ordered Fe3Al0.5In1.5Si3 (P1, no. 1) | SevenNet-0 (machine-learned potential) | formation energy: -0.27 eV/atom
Sr2Ag2ZrS5(010) surface (C2/m, no. 12), 5.8 Å film | LDA | electron affinity: 4.69 eV
Ba2CaWO6 (C2/m), (010) surface, 11.8 Å film | WC (remark: doubtful: it includes the strain energy of another functional's geometry) | surface energy: 1.06 J/m2
ordered In0.5Al0.5P0.25Sb0.75 (Pm, no. 6), point defect Va_Sb^{0} (site 1 of 3), 32-atom cell | r2SCAN | mean outward shift of the defect site's first shell of neighbours: -0.267 Å | largest shift of a host atom: 0.953 Å
VPd9Zn2 (P4/mmm, no. 123), neutral vanadium-on-Zn antisite defect, 48-atom cell | r2SCAN+SOC | density of states within about 0.4 eV of the Fermi level: 0.788 states/eV per atom
VMoN2 (P-6m2), Sb substituting for V, 1 in 9 | BEEF-vdW | density of states within about 0.4 eV of the Fermi level: 0.493 states/eV per atom
Mg2AgAlSe4(100) surface (I-42m, no. 121), 8.9 Å film | HSE06 | ionization potential: 6.49 eV
Fe6ZrGe4(0001) surface (R-3m, no. 166), 19.7 Å film | r2SCAN (remark: not the ground state) | density of states within about 0.2 eV of the Fermi level: 0.461 states/eV per atom | spin polarisation near the Fermi level: -24.09 % | largest spin moment on one atom: 2.954 μB
Sc5CuSe6S2 (R3m, no. 160) | PET-MAD-S 1.6 (machine-learned potential) | bulk modulus: 65 GPa
FeNi3B2 (Fmm2, no. 42) | PBEsol | magnetic moment: 0.31 μB/atom
bismuth orthoborate(001) surface (P2_1/c, no. 14), 7.9 Å film | PBEsol | ionization potential: 5.76 eV
rock-salt nickel oxide, point defect Au_Ni, 3.7% Au | PBEsol (remark: not the ground state; doubtful) | density of states within about 0.4 eV of the Fermi level: 0.652 states/eV per atom | spin polarisation near the Fermi level: -20.34 % | net spin moment of the cell: 18.95 μB | largest spin moment on one atom: 1.283 μB
GaAlAsSb (Cm), (010) surface, 5.3 Å film | MS1 | work function: 4.40 eV
NbW3Mo8 (Cmmm, no. 65), vanadium dopant on a Mo site (next to 6 Mo and 2 Nb), 12.5% V | r2SCAN+D3(BJ)-ATM+SOC | density of states within about 0.4 eV of the Fermi level: 0.497 states/eV per atom
Mo3Cu4Al4 (Cm, no. 8), point defect Co_Cu (site 4 of 4), 1 in 12 | r2SCAN+rVV10 | substitution energy: 0.09 eV
Sr2CoReO6(010) surface (P2_1/c, no. 14), 8.3 Å film | r2SCAN (remark: not the ground state; doubtful) | magnetic moment: 0.27 μB/atom
HfTiN (P3m1, no. 156), point defect Ti_i^{0}, 27-atom cell | r2SCAN | density of states within about 0.4 eV of the Fermi level: 0.469 states/eV per atom
ordered Hf0.75Ti0.25O2 (P-43m, no. 215), point defect N_O (3-fold site), 1 in 16 | HSE06 (remark: doubtful: it includes the strain energy of another functional's geometry) | substitution energy: 5.49 eV
ScCoC2, film, in (100) orientation,, about 12 Å thick | GAM | work function: 3.82 eV
Mg5Pb3S4Se2Te2 (I4mm) | PBEsol | volume: 23.8 Å³/atom
iridium, film, in (0001) orientation,, about 13 Å thick, with Ru for the outermost Ir | r2SCAN | work function: 5.09 eV
Sr3IrN3 (P6_3/m, no. 176) | HSE06 (remark: doubtful: it includes the strain energy of another functional's geometry) | formation energy: -0.46 eV/atom
ordered Hf0.4Zr0.6S1.4Se0.6, point defect Sn_Hf (next to 2 S and 4 Se) in a sheet, 1 in 4 | PBEsol (remark: doubtful: it relaxed to a cell whose proportions differ from the given one's by over 8%) | ionization potential: 5.99 eV
ordered Hf2BiSb0.5P0.5 (P-3m1, no. 164), point defect Ga_Sb, 1 in 4 | SOGGA (remark: doubtful: it includes the strain energy of another functional's geometry) | substitution energy: -0.04 eV
Y5PdAl4 (P4/mmm) | PET-MAD-S 1.6 (machine-learned potential) | formation energy: -0.55 eV/atom
MgCo5Ga4(110) surface (P4/mmm, no. 123), 4.1 Å film | HSE06 | density of states within about 0.2 eV of the Fermi level: 0.244 states/eV per atom | spin polarisation near the Fermi level: 57.92 % | largest spin moment on one atom: 1.876 μB
AlCu (P21/m), (010) surface, 6.0 Å film | vdW-DF-C09 | surface energy: 1.81 J/m2
Sc6GeSe2S3(010) surface (C2/m, no. 12), 11.2 Å film | PBEsol | computed band gap: 0.00 eV
CoAsO4 (C2/m, no. 12), 2D slab, 2 layers | HSE06+D3 | electron affinity: 5.20 eV
Ti2Hf2MoC5 (R-3m, no. 166), point defect B_i^{0}, 40-atom cell | r2SCAN | largest shift of a host atom: 0.206 Å
MoCoNi(11-20) surface (P3m1, no. 156), 6.5 Å film | vdW-DF-cx (remark: doubtful: it includes the strain energy of another functional's geometry) | surface energy: 2.66 J/m2
Sc2Ag2Cr3WO16 (P-4m2) | MS0 | hole mass (harmonic mean over directions): 2.597 m_e